Computed values

1. Σ39 (111) twist grain boundary in fcc Ir: r2SCAN meta-GGA min. Ir-Ir interatomic distance, d_min 2.54 Å